Computed values

gaseous FeOBr2⁻, sextet, anion of: dibromooxoiron; ωB97X-D3(BJ); harmonic wavenumber (mode 1 of 6 in ascending order) 70 cm-1; harmonic wavenumber (mode 2 of 6 in ascending order) 126 cm-1; harmonic wavenumber (mode 3 of 6 in ascending order) 141 cm-1; harmonic wavenumber (mode 4 of 6 in ascending order) 226 cm-1; harmonic wavenumber (mode 5 of 6 in ascending order) 280 cm-1; harmonic wavenumber (mode 6 of 6 in ascending order) 875 cm-1